DFT results

## rhombohedral TiBaO3, tantalum on the titanium site
HSE results
remark: this method missed its lab check on levels
emission FWHM at 300 K for hole capture in charge state 0: 0.64 eV